DFT results

## CaPt<sub>3</sub>Si<sub>2</sub> (space group P6/mmm, #191)
r²SCAN results
total magnetic moment per atom: 0.00 μB/atom

## Pb4As3 (space group R-3m)
r²SCAN+rVV10 results
total magnetic moment per atom: 0.00 μB/atom

## SrSbH (space group P4/nmm, #129)
GGA-PBEsol results
total magnetic moment per atom: 0.00 μB/atom

## O1-NiO2 (space group P-3m1)
r²SCAN+U results
total magnetic moment per atom: 0.00 μB/atom

## γ-nitrate of potash
HSE results
total magnetic moment per atom: 0.00 μB/atom

## Tl<sub>2</sub>InTaTe<sub>4</sub> (space group I-42m, #121)
r²SCAN+rVV10 results
total magnetic moment per atom: 0.00 μB/atom

## Hg2AuSbF6 (space group P-31m)
r²SCAN+rVV10 results
total magnetic moment per atom: 0.00 μB/atom

## scheelite-type bismuth orthoarsenate
GGA-PBEsol results
total magnetic moment per atom: 0.00 μB/atom

## DyInPb<sub>2</sub> (space group P4/mmm, #123)
r²SCAN results
remark: 4f moments left out
total magnetic moment per atom: 0.00 μB/atom

## CaGa<sub>2</sub>As<sub>2</sub> (space group R-3m, #166)
rev-vdW-DF2 results
total magnetic moment per atom: 0.00 μB/atom

## Na2Zn(CO3)2 (space group R-3)
r²SCAN results
total magnetic moment per atom: 0.00 μB/atom

## Mg2Cu (space group Pnma)
r²SCAN+rVV10 results
total magnetic moment per atom: 0.00 μB/atom